Calculated properties

adsorbed Al(N(CH<sub>3</sub>)<sub>2</sub>)2Cl on the Al–Rh-terminated (110) surface of RhAl was studied in optB88-vdW//rev-vdW-DF2 (remark: the same calculation in rev-vdW-DF2 missed its lab check), where its adsorption energy (negative if bound) equals -2.90 eV and its formation energy (against Al(s), CH4(g), NH3(g), HCl(g) and H2(g)) equals -1.04 eV.
MgCp2 adsorbed on β-Si3N4(0001) with 6.0 NH2 and 6.0 NH per nm² (molecular adsorption, coverage 0.67 nm⁻²) was studied in r²SCAN+rVV10 (remark: not checked against measurements; partly dissociated, with a bond stretched by over 18%), where its adsorption energy (negative if bound) equals -0.73 eV.
the SnCl<sub>4</sub>/α-Al<sub>2</sub>O<sub>3</sub>(0001) adsorption system, fluorinated surface with 15.3 bridging fluorine atoms/nm² (molecular adsorption, coverage 0.73 nm⁻²) was studied in HSE06-D3//r²SCAN+rVV10 (remark: not checked against measurements), where its adsorption energy (negative if bound) equals -0.51 eV.
Within optB88-vdW//rev-vdW-DF2, CO<sub>2</sub>/NiAl(110) with mixed Al/Ni termination (remark: the same calculation in rev-vdW-DF2 missed its lab check) is found to have an adsorption energy (negative if bound) of -0.74 eV and a formation energy (against H2O(g), CH4(g) and H2(g)) of 1.13 eV.
the CH<sub>3</sub>C(CH<sub>3</sub>)NH adsorbate on Rh(111) was studied in rev-vdW-DF2 (remark: this method missed its lab check), where its adsorption energy (negative if bound) equals -1.61 eV and its formation energy (against CH4(g), NH3(g) and H2(g)) equals 1.51 eV.
benzaldehyde adsorbed on hydroxylated monoclinic HfO2(-111), with 2.3 terminal OH and 2.3 bridging OH per nm² (molecular adsorption, coverage 0.76 nm⁻²) was studied in RPBE-D3//r²SCAN+rVV10 (remark: not checked against measurements), where its adsorption energy (negative if bound) equals -1.12 eV.
Within RPA+rSE@PBEsol//r²SCAN+rVV10, SiMe3Cl adsorbed on α-cristobalite SiO2(101) with 4.9 single silanols per nm² (coverage 0.61 per nm², intact) (remark: not checked against measurements) is found to have an adsorption energy (negative if bound) of -0.51 eV.
SiCl4 adsorbed on Ge(100)-(2×1), with one OH and one H on each dimer, and every OH on the same side of the row (coverage 0.78 per nm², intact) was studied in RPA+rSE@PBEsol//r²SCAN+rVV10 (remark: not checked against measurements; probably bound too strongly, as single excitations are large; at best metastable, as a reacted form is lower in r2SCAN+rVV10), where its adsorption energy (negative if bound) equals -0.56 eV.